Crystal; Symmetry; Functional; Result
CaPd7Au4; P-1; r2SCAN; heat of formation -0.3 eV per atom
La3AsN; C2/m; r2SCAN+rVV10; "single-crystal elastic constant C44 29.8 GPa; single-crystal elastic constant C55 28.8 GPa; single-crystal elastic constant C66 19.0 GPa; single-crystal elastic constant C15 5.1 GPa; single-crystal elastic constant C25 4.4 GPa; single-crystal elastic constant C35 -6.1 GPa"
BaMgIn2Ga2; P-3m1; r2SCAN; "mean Ba Bader volume 29.9 Å³; mean Mg Bader volume 8.5 Å³; mean In Bader volume 31.3 Å³; mean Ga Bader volume 27.9 Å³"
SrCuGaSi2; I-4m2; r2SCAN; "color coordinate L* 77; CIELAB red-green coordinate a* -5; color parameter b* -3; C* value in CIELAB color space 6"